ZrSi5N8 (space group F-43m) was studied in GFN1-xTB (tight binding), where its volume equals 9.6 Å³/atom. Within PBE+D3(BJ), As2OTe2 (space group P4/nmm) (at p = 2 GPa) is found to have a volume of 21.2 Å³/atom.